compound & system & theory & remark & BE(Ga 2p3/2) relative to E_vac of the surface prior to adsorption (single-line experimental calibration) [eV] \\
\hline
(101)-oriented α-cristobalite SiO₂ with a single-silanol surface concentration of 4.9 × 10¹⁴ cm⁻² & Ga atom (bonded to 3 I, and to O of the surface) of intact adsorbed GaI3, adsorbate coverage of 0.61 per nm² & r2SCAN ΔSCF on r2SCAN+rVV10 geometries & its lab check passed, but had no case like this; its calibration, in a metal, may not carry over & 1124.18 \\